compound	space group	system	functional	remark	result
WV2C	Cmcm	-	WC	doubtful: it includes the strain energy of another functional's geometry	formation energy -0.3 eV atom⁻¹
Mo3Pt2Cu3	R32	-	MS1	-	mean atomic volume 14 Å^3/atom
CoPtSi4	P4/mmm	-	LAK	-	mean atomic volume 14 Å^3/atom
Ba4Cu	Fdd2	-	r²SCAN	-	mean atomic volume 55 Å^3/atom
CrAs	I41md	-	WC	doubtful: it includes the strain energy of another functional's geometry	formation energy 0.1 eV atom⁻¹
Ru4NiCu3Al8	Amm2	+0.5% biaxial strain parallel to (010)	r²SCAN	-	mean atomic volume 13 Å^3/atom
Hf4ZrTiS2Se10	P1	+1% biaxial strain parallel to (001)	rev-vdW-DF2	-	mean atomic volume 24 Å^3/atom
CH7P7O4	Pc	-	rVV10	-	mean atomic volume 15 Å^3/atom
Ca2PbCl6	P-31m	-1.5% biaxial strain parallel to (0001)	PET-OMAD-S+D3(BJ) (machine-learned potential)	-	mean atomic volume 27 Å^3/atom
CaV2In4	I4/mmm	-	PET-OMat-S (machine-learned potential)	not the ground state	elastic constant C11 76.32 GPa; elastic constant C12 85.19 GPa; elastic constant C13 41.22 GPa; elastic constant C33 121.3 GPa; elastic constant C44 39.61 GPa
W2Pt2AlCu	P21/m	-2% biaxial strain parallel to (001)	BLYP	-	electronic density of states near the Fermi level (within about 0.4 eV) 0.493 states/eV per atom
Pb4ZnSeTe4	Cm	-	PET-MAD-S 1.6 (machine-learned potential)	-	bulk elastic modulus 19 GPa
Pb2MnZnO2SeS	P3m1	-	MACE-MPA-0 (machine-learned potential)	-	elastic constant C44 6.46 GPa; ν (Hill average) 0.387; longitudinal wave speed c_L in a polycrystal 2.860 km s⁻¹; polycrystalline shear wave velocity 1.228 km s⁻¹; Debye temperature (elastic) 148.4 K
H3GaNF3	Aem2	+2.25% biaxial strain in the (010) plane	r²SCAN	-	calculated bandgap 6.2 eV
Mg2CdHgSeTe3	Pm	-	AM05	-	average electron effective mass 0.11 m_e
CdSnO3	R3c	R3-ordered, unlike-pair fraction 100%	GGA-PBEsol	-	ΔE relative to the R-3 ordered structure (25% unlike pairs) 20.87 meV atom⁻¹
MgTiFe4	F-43m	uniaxial ε_[111] = +1%, ε_⊥ = 0	GGA-PBEsol	doubtful	total energy per atom referenced to zero strain 1.042 meV atom⁻¹; tension-positive uniaxial stress 2.943 GPa
ZrMn6GaSn5	P-6m2	-	SevenNet-l3i5 (machine-learned potential)	-	mean atomic volume 17 Å^3/atom
HfMnC	P-62m	-0.8% biaxial strain parallel to (0001)	r²SCAN	-	relative change in the (0001) interplanar spacing 0.417 %
BaPtGe	P213	-2% biaxial strain parallel to (001)	PET-OMat-S (machine-learned potential)	-	total energy per atom referenced to zero strain 3.484 meV atom⁻¹; average in-plane stress (σ_xx + σ_yy)/2 (tensile > 0) -0.847 GPa
Pb2SnO4	I4/mmm	-	mBEEF	-	calculated E_g (direct) 2.611 eV
InCrFCl2	P4/mmm	parallel (FM) spin order	GGA-PBEsol	-	largest single-site spin moment (m_max) 3.628 Bohr magnetons; electronic density of states near the Fermi level (within about 0.4 eV) 0.171 states/eV per atom; spin polarization ratio near the Fermi energy 98.94 %
RbIF6	R-3m	-	GGA-PBEsol	-	193 nm extinction coefficient 0.557
Sn2Pt3S5Se5	P3m1	-	HSE06+D3(BJ)	-	calculated E_g (direct) 1.581 eV